Calculated properties

4H-SiC, In$_{C}$, 4H phase, h site of the C sublattice, +2 charge state, spin moment 3 μ$_B$, excluding scattering by free carriers, isotropic average by PBEsol (partly with r2SCAN force constants) + T-matrix and Boltzmann transport (remark: the same calculation in r2SCAN missed its lab check on dopants that give free carriers; the defect's scattering is probably a little low; leaves out scattering by the defect's spin or reorientation; rough, as it's largely extrapolated to long waves; from a small supercell, whose images affect the defect strongly) -> lattice thermal conductivity at 300 K (1e21 defects/cm³) 38.7 W/(m K)